fluorite-type strontium chloride, -2% biaxial strain in the (001) plane | DFT-PBE | mean electron mass: 0.40 electron masses
KSnF3 (potassium trifluorostannate(II)) (Pm-3m, cubic) | DFT (LDA) (remark: doubtful) | mean electron mass: 0.72 electron masses
AlTaO4 (C2/m), -3% biaxial strain in the (001) plane | DFT-PBE | mean electron mass: 1.06 electron masses
Al2B2N3P (Pmm2, orthorhombic) | rev-vdW-DF2 | mean electron mass: 0.47 electron masses